a single Ru adatom at an A step (with a square microfacet), with Ag in every third site of its edge, of Ru(0001) by transition-state theory on PBEsol (remark: the same calculation in r2SCAN+rVV10 missed its lab check on barriers; the adatom is metastable, as it's lower once it enters or rearranges the surface; the added element's arrangement is assumed) → rate constant k(25 °C) per path for hops along the step's lower edge 1.1e-16 s⁻¹, rate constant k(100 °C) per path for hops along the step's lower edge 6.3e-11 s⁻¹, rate constant k(250 °C) per path for hops along the step's lower edge 0.00024 s⁻¹, rate constant k(400 °C) per path for hops along the step's lower edge 1.0 s⁻¹
amorphous SiO$_{2}$ with 4.1×10¹⁴ OH/cm², reaction O-H* + SiH4 → O-SiH3* + H2, 1.45 nm² supercell, gas pressure 10 Pa by transition-state theory on optB88-vdW//r2SCAN+rVV10 (remark: r2SCAN+rVV10 missed its lab check on sticking probabilities; one patch of a glass that a learned potential made; the slab has a lower form) → log10 of the net turnover frequency in s⁻¹ at 150 °C, neglecting competing reactions -11.3, log10 of the net turnover frequency in s⁻¹ at 250 °C, neglecting competing reactions -9.0, log10 of the net turnover frequency in s⁻¹ at 350 °C, neglecting competing reactions -7.3, log10 of the net turnover frequency in s⁻¹ at 450 °C, neglecting competing reactions -6.2
H/Si(100)-(2×1) with H-Si-Si-H dimers, etch step (*Si)2(*SiH)Si(NH2) + HF(g) → (*Si)2SiF(NH2) + *SiH2 (HF breaking the Si-Si dimer bond), in-plane cell area of 1.18 nm² by transition-state theory on r2SCAN+rVV10 (remark: this method missed its lab check on barriers) → log10 of the elementary-step rate per free surface site in s⁻¹ from the gas at p = 1 Torr and T = 25 °C -13.2, log10 of the elementary-step rate per free surface site in s⁻¹ from the gas at p = 1 Torr and T = 250 °C -6.2, log10 of the elementary-step rate per free surface site in s⁻¹ from the gas at p = 1 Torr and T = 600 °C -2.4, decadic logarithm of the barrier-crossing rate constant in s⁻¹ from the adsorbed state at 25 °C -11.8, decadic logarithm of the barrier-crossing rate constant in s⁻¹ from the adsorbed state at 250 °C -1.0, decadic logarithm of the barrier-crossing rate constant in s⁻¹ from the adsorbed state at 600 °C 4.9
Cl-covered Ir(111) at a coverage of 5.2 Cl atoms/nm², starting from the clean surface, reaction Cl(g) → Cl(surface), cell area 0.76 nm² by rev-vdW-DF2//r2SCAN+rVV10 (remark: r2SCAN+rVV10 missed its lab check) → mean energy of reaction for building up this coverage from zero -3.09 eV
gaseous SbFBr2, name: dibromofluoroantimony by ωB97M-V without VV10//ωB97X-D3(BJ) → dipole moment μ 2.65 D
gaseous cyclo[C(CH2CH3)(SiI3)CHCHCHCH] by PBE0-D3(BJ) → d$_{max}$(Si-I) 2.45 Å
cubic gallium(III) phosphide, vacancy on the gallium sublattice (VGa), charge -1, spin 1, about C3v symmetry, nucleus: P with 3 Ga at 2.34 to 2.36 Å, with the most spin, mean of 3 alike by DD-PBE0 on HSE06 geometries → local spin population from Voronoi analysis 0.417 electrons
monoclinic hafnium dioxide [P2$_{1}$/c], substitutional ruthenium impurity at the hafnium site (RuHf), charge +1, spin 3/2, about C1 symmetry, nucleus: O with 1 Ru at 1.92 Å and 2 Hf at 2.21 to 2.23 Å, 1.92 Å from the atom with the most spin by r2SCAN on HSE06 geometries (remark: in a test radical the isotropic part was over 25% off the all-electron value) → ¹⁷O hyperfine coupling (A$_{xx}$ + A$_{yy}$ + A$_{zz}$)/3 -8.97 MHz, uniaxial hyperfine constant b of the oxygen-17 nucleus (A∥ = a + 2b) -6.38 MHz